DFT results

When C10H10F4N2Pt in C2/m is calculated with HISS, the calculated bandgap energy is 2.54 eV. When Ca3Ta2O3S4 in P63, No. 173 is calculated with HSE12s, the calculated bandgap energy is 0.00 eV. When Sn4TeS7 in P3m1, No. 156 ((0001) plane strained biaxially by -1.5%) is calculated with rVV10, the calculated bandgap energy is 0.53 eV. When Hf2TiPd2Ni2Sb4 in Pm, No. 6 (pressurized to 4 GPa) is calculated with HSE06, the calculated bandgap energy is 0.00 eV.